DFT results

When Ta2NbRu6Pt3 (#12) is calculated with TM, the volume is 14.7 Å3/atom.

We ran Stillinger-Weber (force field) on Cd2SeTe (P-4m2) (-2.25% uniaxial strain along [001]) and found that its volume is 30.5 Å3/atom.

We ran r²SCAN+SOC on rocksalt indium monoselenide (#225) and found that its volume is 25.3 Å3/atom.

We ran AM05 on Sr3Sc2O5S (#123) (+2.25% biaxial strain in the (001) plane) and found that its volume is 16.5 Å3/atom.

When Ti4RuAlC2 (#187) is calculated with DFT-LDA, the volume is 12.7 Å3/atom.

When Co2NbSi2 (I4/mmm) (+1.6% biaxial strain in the (100) plane) is calculated with DFT (PBEsol), the volume is 12.7 Å3/atom.

We ran SevenNet-0 (machine-learned potential) on TaCo2Al (#225) and found that its volume is 13.2 Å3/atom.

We ran PET-OMat-S (machine-learned potential) on Ir3In2Al (P4/mmm) (+3.6% biaxial strain in the (001) plane) and found that its volume is 16.4 Å3/atom.